We ran rVV10 on Ge2H12Ga2N2 (P21/c) and found that its lowest optical phonon frequency at Γ (imaginary shown as negative) is 24.01 1/cm.
We ran rVV10 on C₁₄H₁₀Cl₄FeO₂S₇ (P1̄, #2) (under 4 GPa) (remark: doubtful: the cell isn't fully relaxed) and found that its lowest optical phonon frequency at Γ (imaginary shown as negative) is 33.20 1/cm.
When Ru2Cu4Al5In3 (C2) is calculated with PET-OMat-S (machine-learned potential), the lowest optical phonon frequency at Γ (imaginary shown as negative) is 28.20 1/cm.
We ran SevenNet-l3i5 (machine-learned potential) on SrIn₂SnO₆ (R3̄, #148) and found that its lowest optical phonon frequency at Γ (imaginary shown as negative) is 92.70 1/cm.
When AgIn₃As₂Te₂ (P4̄m2, #115) is calculated with PET-OMat-S (machine-learned potential), the lowest optical phonon frequency at Γ (imaginary shown as negative) is 32.04 1/cm.
When SiP₂O₇ (P6₃/m, #176) (-1% biaxial strain parallel to (0001)) is calculated with PBEsol, the lowest optical phonon frequency at Γ (imaginary shown as negative) is 92.75 1/cm, the ε∞ (isotropic average) is 2.658, the polarization-averaged long-wavelength refractive index is 1.630 and the refractive index difference ne − no is 0.006.
When In₂SiO (I4̄2d, #122) is calculated with SevenNet-l3i5 (machine-learned potential), the lowest optical phonon frequency at Γ (imaginary shown as negative) is 66.73 1/cm.
When BaTiO₃ (P3m1, #156) is calculated with PBEsol, the lowest optical phonon frequency at Γ (imaginary shown as negative) is 107.1 1/cm, the ε∞ (isotropic average) is 6.316, the polarization-averaged long-wavelength refractive index is 2.513 and the refractive index difference ne − no is -0.059. Experiment gives BaTiO3 (P4mm) an electronic permittivity of 5.4 and a refractive index of 2.365 (at 546 nm). Experiment gives BaTiO3 (tetragonal, P4mm) a size of the birefringence of 0.055 (single crystal, 298 K, negative, n_c - n_a = -0.055).
When MoFeGa (I4mm, #107) is calculated with HSEsol (remark: doubtful), the lowest optical phonon frequency at Γ (imaginary shown as negative) is 194.0 1/cm.
We ran PET-OMat-S (machine-learned potential) on Ni₆In (R3̄, #148) and found that its lowest optical phonon frequency at Γ (imaginary shown as negative) is 39.78 1/cm.
When UFe₂Si₂ (I4/mmm, #139) (+1.5% biaxial strain parallel to (001)) is calculated with SevenNet-l3i5 (machine-learned potential), the lowest optical phonon frequency at Γ (imaginary shown as negative) is 91.93 1/cm.
We ran PBEsol on Ti₃Te₄ (R3̄, #148) and found that its lowest optical phonon frequency at Γ (imaginary shown as negative) is 55.63 1/cm.
When Cr₂Ru₃Sn (P4/mmm, #123) is calculated with PBEsol, the lowest optical phonon frequency at Γ (imaginary shown as negative) is 68.13 1/cm.
When Au₆CuAl₂ (C2/m, #12) is calculated with MACE-MPA-0 (machine-learned potential), the lowest optical phonon frequency at Γ (imaginary shown as negative) is 35.66 1/cm.
We ran PBEsol on BeCd₂SSe₂ (Cm, #8) and found that its lowest optical phonon frequency at Γ (imaginary shown as negative) is 48.90 1/cm.
When CoPtSi2 (Pmc21) is calculated with SevenNet-l3i5 (machine-learned potential), the lowest optical phonon frequency at Γ (imaginary shown as negative) is 51.45 1/cm.
We ran PBEsol on TaNb2W4Cr (R-3m) and found that its lowest optical phonon frequency at Γ (imaginary shown as negative) is 118.0 1/cm.
When TaMnCu6 (P4/mmm) is calculated with PBEsol, the lowest optical phonon frequency at Γ (imaginary shown as negative) is -68.15 1/cm.
When chalcopyrite LiInTe₂ is calculated with PBEsol, the lowest optical phonon frequency at Γ (imaginary shown as negative) is 38.31 1/cm, the ε∞ (isotropic average) is 7.346 and the polarization-averaged long-wavelength refractive index is 2.710.
When MnNiN₂ (I4̄2d, #122) is calculated with PET-OMat-S (machine-learned potential), the lowest optical phonon frequency at Γ (imaginary shown as negative) is 79.21 1/cm.
We ran PET-OMAD-S (machine-learned potential) on BaCu₂GeS₄ (I222, #23) and found that its lowest optical phonon frequency at Γ (imaginary shown as negative) is -38.00 1/cm.
When Ca₆Sc₂O (Fm3̄m, #225) is calculated with HISS, the lowest optical phonon frequency at Γ (imaginary shown as negative) is 86.13 1/cm.
We ran PBEsol on Fe₆PtPd (Fm3̄m, #225) and found that its lowest optical phonon frequency at Γ (imaginary shown as negative) is 90.26 1/cm.
When BaAuBiS3 (P21/m) is calculated with MACE-MPA-0 (machine-learned potential), the lowest optical phonon frequency at Γ (imaginary shown as negative) is 19.21 1/cm.
When Ta5Cr4Mo (P4/mmm) is calculated with PET-OMat-S (machine-learned potential), the lowest optical phonon frequency at Γ (imaginary shown as negative) is 40.61 1/cm.
When Ca₂CN₂H₂ (P3̄m1, #164) is calculated with PET-OMat-S (machine-learned potential), the lowest optical phonon frequency at Γ (imaginary shown as negative) is 104.1 1/cm.
We ran PBEsol on wurtzite CdTe (P63mc) and found that its lowest optical phonon frequency at Γ (imaginary shown as negative) is 26.89 1/cm.
When TiAu8 (I4/mmm) is calculated with EAM (force field), the lowest optical phonon frequency at Γ (imaginary shown as negative) is 62.26 1/cm.
We ran EAM (force field) on Co2PdPt2 (C2/m) and found that its lowest optical phonon frequency at Γ (imaginary shown as negative) is 84.15 1/cm.
When CdScBi (P4/nmm, #129) is calculated with MACE-MPA-0 (machine-learned potential), the lowest optical phonon frequency at Γ (imaginary shown as negative) is 45.01 1/cm.
When BaCd₃O₄ (Cmmm, #65) is calculated with PET-OMat-S (machine-learned potential), the lowest optical phonon frequency at Γ (imaginary shown as negative) is -47.82 1/cm.
When CaMnF₆ (Fm3̄m, #225) is calculated with PBEsol, the lowest optical phonon frequency at Γ (imaginary shown as negative) is -31.00 1/cm.